r²SCAN+U predicts that Na2Mn3I8 [R-3m] has a volume per atom of 36.6 Å³/atom.

r²SCAN gives La2Pt2Sn [Immm] a formation enthalpy of -1.17 eV/atom.

r²SCAN gives orthorhombic RhSn₂ [No. 64] a formation enthalpy of -0.40 eV/atom.

r²SCAN+U predicts that monoclinic La₂NiO₆Ti [No. 14] has a volume per atom of 12.2 Å³/atom.

PBE gives orthorhombic Cl₂DyO₂Tb [No. 51] a formation enthalpy of -3.09 eV/atom.

a test of r²SCAN+rVV10's magnetic order (no splitting calculated) predicts that monoclinic FeO₄Ta [No. 14] has an average altermagnetic splitting ⟨ΔE⟩ from HSE06 of 0.000 eV.

PBE predicts that cubic La₃Mg [No. 225] has a total magnetic moment per atom of 0.00 μ_B/atom.

r²SCAN+D4 gives BiBr3 [Pnma] a crystal lattice energy of 107.7 kJ/mol.

HSE06 predicts that LaOF [P-62m] has a theoretical smallest direct gap of 4.38 eV.

r²SCAN predicts that tetragonal HLaNbSi [No. 129] has a total magnetic moment per atom of 0.00 μ_B/atom.

r²SCAN gives tetragonal AgCd₄GdPd₄ [No. 83] a total magnetic moment per atom of 0.72 μ_B/atom.

r²SCAN gives tetragonal LiPd₂ScTe₂ [No. 115] a shear modulus of 31 GPa and a Young's modulus E of 81 GPa.

r²SCAN predicts that tetragonal La₂Pd₂Sn [No. 127] has a volumetric mass density of 8.17 g/cm³, an energy relative to competing phases of -22 meV atom⁻¹, an E_coh of 4.82 eV/atom and a N(EF) of 0.52 per eV per atom.

r²SCAN gives trigonal Cu₃Li₄PS₃ [No. 156] (nonmagnetic calculation) a volumetric mass density of 3.25 g/cm³, an E_coh of 3.43 eV/atom and a N(EF) of 0.439 per eV per atom.

LAK predicts that rhombohedral BaNa₄P₂ [No. 166] has a volumetric mass density of 2.75 g/cm³ and an energy relative to competing phases of 12 meV atom⁻¹.

r²SCAN linear response predicts that orthorhombic MnN₂Na₂ [No. 72] has a magnon bandwidth from linear-response theory of 463 meV, a θCW (linear response) of -1968 K and a spin-wave velocity vsw from linear-response theory of 174.9 km/s.

r²SCAN+U predicts that tetragonal F₄LiNi [No. 109] has a volumetric mass density of 3.85 g/cm³.

r²SCAN+rVV10 predicts that SeO2 [P21/m] has a largest site-resolved magnetic moment of 0.17 μ_B, a μ_0M_s of 0.02 T, a modulus of the electron spin polarization P(EF) of 38 % and an energy of the lowest non-ferromagnetic order relative to the ferromagnetic state of 9.8 meV per magnetic atom.

Measurements on CoCs2F6Mn (12R, R-3m) find a saturation moment per atom of 0.199 μB. r²SCAN+rVV10 predicts that tetragonal CoCs₂F₆Mn [No. 139] has a total magnetic moment per atom of 0.20 μ_B/atom.

r²SCAN predicts that tetragonal GaZr [No. 141] has a total magnetic moment per atom of 0.00 μ_B/atom.

r²SCAN gives rhombohedral NbNi₂ScSn₂ [No. 160] a formation enthalpy of -0.52 eV/atom.

When CSi (3C, F-43m) is measured, the smallest direct gap is 6.0 eV (298 K). PBE predicts that rhombohedral CSi [No. 166] has a theoretical smallest direct gap of 1.75 eV.

r²SCAN+U gives triclinic Cl₃CoO₆ [No. 2] a volumetric mass density of 2.65 g/cm³ and an energy relative to competing phases of 52 meV atom⁻¹.

Experiment gives AlO4RbSi (Pna21) a density of 3.14 g/cm³. r²SCAN gives hexagonal AlO₄RbSi [No. 173] a volumetric mass density of 3.21 g/cm³, an energy relative to competing phases of -45 meV atom⁻¹ and an E_coh of 5.93 eV/atom.

HSEsol predicts that Li2AuAs [C2/c] has a theoretical smallest direct gap of 0.63 eV, a volumetric mass density of 6.41 g/cm³ and an energy relative to competing phases of 18 meV atom⁻¹.

r²SCAN+U predicts that MgNiMnO4 [P4122] (element: Mg) has an average Mg binding energy of 7.22 eV/atom, an average voltage for complete magnesium deintercalation of 3.61 V, a volume expansion on Mg insertion, relative to the empty host of 14.0 %, a decomposition energy after full magnesium extraction (negative if stable) of 166 meV atom⁻¹ and a V_avg for complete Mg removal of 3.61 V.

PBE gives half-Heusler BiCuMg a formation enthalpy of -0.13 eV/atom.

r²SCAN+D4 predicts that Bi4Se3S3 [Pmc21] has a formation enthalpy of -0.43 eV/atom.

PBE linear response, Monte Carlo predicts that cubic Fe₃Rh [No. 221] (transition: Curie) has a TC (linear response) of 904 K.

r²SCAN+rVV10 predicts that BrCl [P2] has a volumetric mass density of 2.95 g/cm³, an energy relative to competing phases of 140 meV atom⁻¹ and an E_coh of 1.39 eV/atom.

r²SCAN predicts that GdAuGa [Imm2] has a bulk elastic modulus of 95 GPa.

PBE0 gives Rb2NaTlF6 [Fm-3m] a theoretical smallest direct gap of 6.48 eV, a volumetric mass density of 4.87 g/cm³ and an energy relative to competing phases of -25 meV atom⁻¹.